Task: estimate the r2SCAN result for a dilute W solute in Hf5CN4 (space group R-3m).
Answer: E_sol(W_Hf) 1.11 eV, solution energy of W on the Hf site at saturation 1.11 eV and misfit volume of substitutional tungsten on the hafnium sublattice -3.6 Å³